Simulation summary

Ir2Sn2SeS [Pc, #7], (2,2) superlattice by r²SCAN+SOC → enthalpy of formation -0.5 eV atom⁻¹